LDA (VWN) predicts that LaCu6As2 [P4/mmm] has a density of states within about 0.2 eV of the Fermi energy of 0.373 states/eV per atom.

PET-OMat-S (machine-learned potential) gives Mo2IrNiSi2 (molybdenum iridium nickel silicide) [#216] a volume per atom of 15.6 Å³/atom.